Simulation summary

[r2SCAN ΔSCF] In-Zn-O in the amorphous phase (In:Zn at. ratio 2:1), In atom (neighbours O at 2.13, 2.16, 2.18, 2.21 and 2.61 Å; H at 1.81 Å; nearest metal In at 3.24 Å; 1.81 Å from the defect) at interstitial H (charge -1; as H on metal; nearest metals In at 1.8 Å, In at 1.9 Å, In at 3.0 Å, In at 3.4 Å and Zn at 3.7 Å) (remark: not checked against measurements; a learned potential made the glass; usually not the lowest form at this charge; includes a lasting rearrangement of the glass; without the cell's charged background, about 0.2 eV higher per unit of positive charge): core-level In 3d binding-energy shift (relative to its element's mean in the defect-free film) = 0.07 eV
[LAK ΔSCF on r2SCAN geometries] amorphous In-Zn oxide (In:Zn = 5:1), nearest metal to an H on metal at interstitial H (charge -1) (remark: not checked against measurements; a learned potential made the glass; without the cell's charged background, about 0.2 eV higher per unit of positive charge; some sites aren't minima in HSE06; some sites include a lasting rearrangement of the glass; most sites probably have a lower form): core-level In 3d binding-energy shift (relative to its element's mean in the defect-free film, mean over 25 sites where that is In) = -0.12 eV, core-level In 3d binding-energy shift (relative to its element's mean in the defect-free film, lowest of 25 sites where that is In) = -0.87 eV, core-level In 3d binding-energy shift (relative to its element's mean in the defect-free film, highest of 25 sites where that is In) = 0.31 eV, core-level In 3d binding-energy shift (relative to its element's mean in the defect-free film, mean over the 6 sites where it's bonded to 4 O and 1 H) = -0.16 eV, core-level In 3d binding-energy shift (relative to its element's mean in the defect-free film, mean over the 18 sites where it's bonded to 5 O and 1 H) = -0.11 eV
[LAK ΔSCF on r2SCAN geometries] amorphous In-Ga oxide (In:Ga = 3:1), In atom (neighbours O at 2.04, 2.05, 2.14 and 2.31 Å; nearest metal Ga at 3.09 Å; 2.71 Å from the defect) at an O vacancy (charge +2; the missing O was bonded to 2 In and 1 Ga; nearest metals Ga at 2.1 Å, In at 2.5 Å, In at 2.7 Å, In at 3.1 Å and In at 3.2 Å) (remark: not checked against measurements; a learned potential made the glass; without the cell's charged background, about 0.2 eV higher per unit of positive charge): core-level In 3d binding-energy shift (relative to its element's mean in the defect-free film) = 0.75 eV